Simulation summary

Q: What does LDA give for Bi at the Se position in zinc gallium selenide (space group P-42m) (1 out of 16) (remark: doubtful: it includes the strain energy of another functional's geometry)?
A: The substitutional energy is 2.2 eV.

Q: What does r²SCAN+D3(BJ) give for Au at the Cd position (site 3 of 5) in MgCd5S4Te2 (space group Cm) (1 out of 15) (remark: doubtful)?
A: The substitutional energy is 2.0 eV.

Task: estimate the PBEsol result for Zn at the Mn position in L21 MnCo2Ge (1 out of 8).
Answer: substitutional energy 0.4 eV

Task: estimate the SevenNet-l3i5+D3(BJ) (machine-learned potential) result for P at the O position in cubic antiperovskite Ca3GeO (space group Pm-3m) (1 out of 8).
Answer: substitutional energy 6.2 eV